Computed values

C2 N7 O6 Rb1 (P$\bar{1}$) | DFT-r2SCAN | average QTAIM atomic volume of Rb 27.9 Å³ | average QTAIM atomic volume of C 5.9 Å³ | average QTAIM atomic volume of N 10.5 Å³ | average QTAIM atomic volume of O 16.6 Å³
Cu1 Sb1 Se3 Tl1 (P2$_{1}$/m) | r2SCAN+rVV10 | N_6s(E$_{F}$) of Tl in states/(eV·Tl atom) 0.078 | N_6p(E$_{F}$) of Tl in states/(eV·Tl atom) 0.091 | N_3d(E$_{F}$) of Cu in states/(eV·Cu atom) 0.34 | N_5s(E$_{F}$) of Sb in states/(eV·Sb atom) 0.28 | N_5p(E$_{F}$) of Sb in states/(eV·Sb atom) 0.044 | N_4p(E$_{F}$) of Se in states/(eV·Se atom) 0.50
intermetallic V$_{8}$Ga$_{3}$ (C2/m) | DFT-r2SCAN (remark: metallic, and in good metals electrons carry most of the heat) | Pugh ratio (K/G) 1.77 | longitudinal wave speed c$_{L}$ 6.07 km s⁻¹ | shear wave velocity 3.45 km s⁻¹ | average sound speed v$_{avg}$ 3.83 km s⁻¹ | T$_{D}$ 477 K | minimum phonon thermal conductivity 1.3 W/mK
FrRuCl6 (R-3m) | r2SCAN+rVV10 | V/N 29.8 Å^3/atom
MnRhGa2 (P4/mmm) | DFT-r2SCAN | reflectance trough wavelength 530 nm | reflectance at the dip 43 %
Cl10 K3 N1 Re2 (I4/mmm) | r2SCAN+rVV10 | maximum spin moment within an atomic sphere 0.78 Bohr magnetons
K2PbZnCl6 (R-3) | r2SCAN+rVV10 | electron DOS effective mass 1.0 m_e | N$_{C}$ (300 K) 2.6e+19 cm^-3 | energy of the next conduction band above the lowest one 1.21 eV | effective mass (holes) 1.1 m_e | valence band DOS mass 2.6 m_e | 300 K effective density of valence-band states N$_{V}$ 1e+20 cm^-3
calcium rhodium germanide Ca$_{3}$Rh$_{2}$Ge$_{4}$ (C2/m) | DFT-r2SCAN | elastic constant C$_{11}$ 97.9 GPa | elastic constant C$_{12}$ 64.5 GPa | elastic constant C$_{13}$ 38.5 GPa | elastic constant C$_{22}$ 125 GPa | elastic constant C$_{23}$ 44.3 GPa | elastic constant C$_{33}$ 150 GPa
intermetallic LaZrPd$_{6}$ (P4/mmm) | DFT-r2SCAN | elastic constant C$_{11}$ 221 GPa | elastic constant C$_{12}$ 106 GPa | elastic constant C$_{13}$ 108 GPa | elastic constant C$_{33}$ 214 GPa | elastic constant C$_{44}$ 66.1 GPa | elastic constant C$_{66}$ 72.9 GPa
strontium scandium titanium oxide Sr$_{2}$ScTiO$_{6}$ (C2/m) | DFT-r2SCAN | saturation magnetic polarisation J$_{s}$ 0.091 T | Fermi-level spin polarization -98 %
V12Al3Ge (Pmmm) | DFT-r2SCAN | electric field gradient (EFG) V$_{zz}$ at germanium nuclei 0.83 ×10²¹ V/m² | quadrupole asymmetry parameter for germanium 0.67 | Ge NQCC (absolute value) 3.93 MHz | highest zero-field quadrupole resonance frequency of the Ge nuclei 0.631 MHz
C$_{6}$H$_{5}$K$_{2}$NaO$_{7}$ (P$\bar{1}$) | r2SCAN+rVV10 | Pugh ratio (K/G) 2.16 | longitudinal wave speed c$_{L}$ 4.84 km s⁻¹ | shear wave velocity 2.59 km s⁻¹ | average sound speed v$_{avg}$ 2.89 km s⁻¹ | T$_{D}$ 390 K | minimum phonon thermal conductivity 1.1 W/mK
intermetallic Mg$_{8}$Au$_{3}$Bi$_{2}$ (Cmmm) | DFT-r2SCAN | CIE L* 77 | colour parameter a* 5 | color parameter b* -2 | CIELAB chroma C* 5
CaLaAuSi3 (Fmmm) | DFT-r2SCAN | modulus of rigidity 55.6 GPa | Young's modulus 137 GPa | negative ratio of transverse to axial strain 0.24 | crystal density 5.83 g/cc | bulk modulus (K) 83.3 GPa | Ranganathan–Ostoja-Starzewski anisotropy index 0.31
manganese gallium oxide MnGa$_{4}$O$_{8}$ (C2/m) | r2SCAN+U | elastic constant C$_{11}$ 190 GPa | elastic constant C$_{12}$ 122 GPa | elastic constant C$_{13}$ 123 GPa | elastic constant C$_{22}$ 384 GPa | elastic constant C$_{23}$ 104 GPa | elastic constant C$_{33}$ 321 GPa
C$_{2}$H$_{5}$N$_{5}$ (P3$_{1}$) | r2SCAN+rVV10 | average electron effective mass 20.00 m_e
scandium magnesium nitride Sc$_{3}$MgN (Pm$\bar{3}$m) | DFT-r2SCAN | reflectance trough wavelength 460 nm | reflectance at the dip 36 %
intermetallic Sr$_{2}$CoIn$_{3}$ (P6$_{3}$/mmc) | DFT-r2SCAN | nearest-neighbour Co–In distance 2.90 Å | nearest-neighbour Sr–In distance 3.41 Å
Br4 Cl2 K2 Np1 (C2/m) | r2SCAN+U | calculated band-gap energy 2.12 eV
copper aluminum selenide CuAl$_{5}$Se$_{8}$ (F$\bar{4}$3m) | r2SCAN+SOC | spin splitting ΔE$_{VB}$ 5 meV | conduction-band spin splitting 0.00 meV
BaAs2S4 (P21/c) | r2SCAN+rVV10 shifted to the HSE06 gap | principal refractive index at 589 nm (axis inclined 28° to c) 2.89 | RI at 589 nm (along b) 2.92 | refractive index at 589 nm for light polarized at 16° to a 3.05
C14H10CuN2O8 (P-1) | r2SCAN+rVV10 shifted to the HSE06 gap | optical absorption edge at 1 μm⁻¹ (direct transitions only) 3.78 eV | calculated energy difference ΔE (absorption onset minus band gap) 0.75 eV | optical absorption edge at 10 μm⁻¹ (direct transitions only) 4.84 eV | direct absorption coefficient at 589 nm 0.00 per μm | η$_{max}$ of an ideal 0.5 μm thick solar cell (direct transitions only) 0.7 %
intermetallic HfPdPt$_{2}$ (P4/mmm) | DFT-r2SCAN | electronic density of states at the Fermi level N(E$_{F}$) 0.084 per eV per atom
zirconium nickel germanide Zr$_{2}$Ni$_{3}$Ge (P6$_{3}$/mmc) | DFT-r2SCAN | electric field gradient (EFG) V$_{zz}$ at zirconium nuclei -3.24 ×10²¹ V/m² | quadrupole asymmetry parameter for zirconium 0.00 | Zr NQCC (absolute value) 13.8 MHz | highest zero-field quadrupole resonance frequency of the Zr nuclei 4.14 MHz | electric field gradient (EFG) V$_{zz}$ at nickel nuclei 1.39 ×10²¹ V/m² | quadrupole asymmetry parameter for nickel 0.63